Computed values

crystal, case, theory, remark, "activation energy of the reaction from the adsorbed state, from the local Arrhenius slope at 250 °C [eV]", "log10 k_fwd (k_fwd in s⁻¹, adsorbed reactant) at 250 °C", log10(k_−1/s⁻¹) for the reverse step at 250 °C, log10 of the reactive uptake coefficient at 250 °C
a-SiO2 with an OH site density of 4.1 sites/nm², "reaction [C4H11O2Si]* + Mo(CO)6 → [C4H11O2Si]Mo(CO)5* + CO at a full inhibitor layer of butyltrihydroxysilane (bound by Si(nBu)(OH)3 + H* → SiC4H11O2* + H2O; 2.8 per nm²), 1.45 nm² supercell, gas pressure 10 Pa", transition-state theory on rev-vdW-DF2//r2SCAN+rVV10, not checked against measurements; an unconfirmed saddle; one patch of a glass that a learned potential made; the slab has a lower form; with estimated vibrations, 1.39, -1.0, 8.6, -12.9